| Crystal | Case | Method | d_min(Si_ads-N_surf) [Å] | Closest H···Cl hydrogen-bonding contact, surface N-H as donor [Å] | Largest Si-Cl bond length change, adsorbed minus free molecule [Å] | Largest Si-H bond length change, adsorbed minus free molecule [Å] |
|---|---|---|---|---|---|---|
| SiH2Cl2 adsorbed on GaN(10-10) with one NH2 on each top Ga and one H on each top N | 1.01 intact molecules per nm² | r²SCAN+rVV10 | 1.95 | 2.31 | 0.348 | 0.006 |